- RbK4F5 (space group C2/m, monoclinic), (010) surface, 7.6 Å thin film: r2SCAN+D4 ionization energy 5.85 eV
- low-temperature monoclinic bismuth phosphate: DFT-PBEsol formation energy -2.01 eV/atom; vs expt.: formation enthalpy = -1173 kJ/mol (monoclinic)
- RbK3Na2As2 (space group P3m1, trigonal): DFT-r2SCAN formation energy -0.50 eV/atom
- Pb2Sn2SeTe3 (space group C2/m, monoclinic), (100) surface, 14.5 Å thin film: DFT (LDA) theoretical band gap 0.75 eV
- Y5AuSe4 (space group I4/m, tetragonal), zirconium dopant on an yttrium site (next to 2 Au and 4 Se), substituted fraction x = 1/20: SevenNet-0 (machine-learned potential) substitution energy 1.24 eV
- VIr8, (110)-oriented film, ≈11-Å-thick layer, film plane {100} in the underlying cubic frame, outermost Ir exchanged for Co: DFT-PBEsol net magnetic moment 0.50 μB/atom
- ZrMoHfTaC2N2 (space group C2/m, monoclinic): PET-MAD-S 1.6 (machine-learned potential) shear modulus (Hill average) 134.7 GPa, Young's modulus (Hill average) 341.4 GPa, highest zone-centre vibration of the computed cell 634.9 cm⁻¹, Poisson's ratio (Hill average) 0.268, longitudinal speed of sound in a polycrystal 6.246 km/s, transverse speed of sound in a polycrystal 3.518 km/s
- Rh3In (space group P63/mmc): DFT-r2SCAN formation energy -0.19 eV/atom
- In3Ga2As2Sb3 (space group I-4m2, tetragonal), (100) surface, 4.4 Å thin film: DFT-PBEsol ionization energy 4.63 eV
- NbMo3Se4Te4 (space group P3m1), I substituting for Te (site 2 of 4), 6.25% I: HISS density of states within about 0.4 eV of the Fermi level 0.170 states/eV per atom
- Ti2Co7, (001)-oriented film, t ≈ 12 Å, outermost Co atoms replaced with Ni: DFT-PBEsol work function 4.97 eV
- Hf4N5 (space group I4/m, tetragonal), neutral hafnium vacancy, N-rich case, periodic cell with 36 atoms: GAM (remark: doubtful: it includes the strain energy of another functional's geometry) formation energy -0.26 eV
- TaSnSSe3 (space group P3m1, trigonal), neutral tin-on-sulfur antisite, supercell of 24 atoms: r2SCAN+rVV10 density of states within about 0.4 eV of the Fermi level 0.338 states/eV per atom
- Ba6S5Te (space group C2/m, monoclinic), phosphorus dopant on a tellurium site, substituted fraction x = 1/4: DFT-HSE06 theoretical widest gap near the Fermi level 1.373 eV, theoretical gap between filled and empty levels 1.373 eV, net spin moment of the cell 1 μB
- CoSb2-type rhodium diphosphide, (100) surface, 15.8 Å thin film: rev-vdW-DF2 ionization energy 5.42 eV
- HfTaFe4 (space group F-43m, cubic): DFT-PBEsol elastic constant C44 106.1 GPa, largest spin moment on one atom 1.637 μB, Poisson's ratio (Hill average) 0.308